Within HSE, sodium lithium molybdenum oxide (NaLi₂MoO₄) (#82) is found to have a largest spin moment on one atom of 0.733 μB and a median energy of the optical transitions of 8.952 eV.
Within MACE-MPA-0 (machine-learned potential), GaInAg₂GeO₆ (#5) is found to have a formation energy of -1.37 eV per atom.